Computed values

Q: What does r²SCAN give for SrCuAgSiSSe3 in P1, No. 1?
A: The electron effective mass m* is 0.24 m_e.

Q: What does GGA-PBEsol give for BeZn4S4Se in Imm2, No. 44 (remark: without LO-TO splitting)?
A: The highest Γ-point phonon frequency is 548 1/cm.